DFT results

Formula; Symmetry; System; Theory; Remark; Result
AlCl3 adsorbed on GaN(10-10), with one NH2 on each top Ga and one H on each top N; -; coverage 1.01 per nm², intact; r²SCAN+rVV10; -; "shortest bond length between an Al atom of the adsorbate and an N atom of the surface 1.95 angstrom; shortest donor-H-to-acceptor distance in N-H···Cl hydrogen bonds from the surface 2.37 angstrom; maximum change in Al–Cl bond length upon adsorption 0.317 angstrom"
diamond-cubic Ge; Fd-3m; interstitial O next to interstitial O, at the measured lattice, charge 0, atom: Ge with 2 O at 1.79 Å and 2 Ge at 2.40 Å, 1.8 Å from the defect; r²SCAN ΔSCF; "such values missed their lab check; one k-point can split like atoms by about 0.3 eV; r2SCAN's shift here is over 25% off that measured for like bonds"; "initial-state Ge 2p binding-energy shift with respect to the pristine crystal -0.08 eV; ΔEB(Ge 2p) due to final-state effects (vs. the pristine host) 0.54 eV"
native copper oxide modeled as Cu2O(100) with 5.6 bridging OH nm⁻²; -; "reaction C6H6N* + H2O → aniline + OH* at a full inhibitor layer of aniline (bound by aniline + OH* → C6H6N* + H2O; 4.2 per nm²), 1.43 nm² periodic slab model"; HSE06-D3(BJ)//r²SCAN+rVV10; "r2SCAN+rVV10 missed its lab check on layers' densities and losses; a higher saddle may lie on the way; an unconfirmed saddle; the top comes before the co-reactant splits"; "ΔE‡ (from the adsorbed state) 1.39 eV; saddle-point energy relative to the isolated reactants 1.07 eV"
amorphous 2:3:1 indium-gallium-zinc oxide; -; "Zn atom (bonded to 4 O; 2.89 Å from the defect) at an O vacancy (charge +2; the missing O was bonded to 1 In, 1 Ga and 1 Zn; nearest metals In at 2.8 Å, Zn at 2.9 Å, Ga at 3.1 Å, In at 3.3 Å and Ga at 3.5 Å)"; r²SCAN; "such values missed their lab check; a learned potential made the glass; includes a lasting rearrangement of the glass"; "⁶⁷Zn quadrupole coupling constant (C_Q) 32.2 MHz; electric field gradient asymmetry parameter 0.26"
Ta; Im-3m; (100) equi-biaxial tensile straining with free Poisson relaxation perpendicular to the plane; RPBE; "not checked against measurements; the functionals may not fail in the same way"; "theoretical strength σth under biaxial loading (first maximum of true stress vs. strain) 5.95 GPa; biaxial engineering strain at peak stress 3.5 %"
amorphous In2O3; -; O atom (bonded to 3 In at 2.02 to 2.20 Å), defect-free, quenched sample 4; HSE06 on r²SCAN geometries; "such values missed their lab check; a learned potential made the glass"; ¹⁷O QCC (C_Q) 5.89 MHz
reaction 4 MoOCl3(g) + 8 HCOOH(g) → Mo(s) + 3 MoCl4(g) + 8 CO2(g) + 4 H2(g) + 4 H2O(g); -; -; rev-vdW-DF2; this method missed its lab check, putting depositions too far uphill; "electronic energy of reaction 0.41 eV; reaction Gibbs energy at 200 °C with all gaseous species at partial pressures of 1 bar -3.86 eV; reaction Gibbs energy at 300 °C with all gaseous species at partial pressures of 1 bar -4.58 eV; reaction Gibbs energy at 400 °C with all gaseous species at partial pressures of 1 bar -5.32 eV"
monoclinic (P21/c) ZrO2 with Si on 6.25% of the cation sites; -; clamped to the polar phase's (111) plane at +2% biaxial strain, in its own lowest orientation, one quasi-random Zr30Si2O64 cell; r²SCAN+rVV10; -; "Q_Bader(Si), mean 3.28 e; Q_Bader(Zr), mean 2.68 e; Q_Bader(O), mean -1.36 e"